With PBEsol+DMFT, we obtain for GaCo3Fe2 (space group P-3m1) (ε_biax = +1% in the (0001) plane) a calculated VBM–CBM gap of 0.00 eV.

With SCAN, we obtain for AlIn4P3As2 (space group Imm2) (with the lattice vectors of Ga4AlP3As2) a calculated VBM–CBM gap of 1.11 eV.

With HSE06+D3(BJ), we obtain for V2Pt2S6TeSe (space group P1) (remark: doubtful) a calculated VBM–CBM gap of 0.30 eV.

With N12-SX, we obtain for Al3InS4 (space group P63mc) (ε_biax = +2% in the (0001) plane) a calculated VBM–CBM gap of 2.16 eV.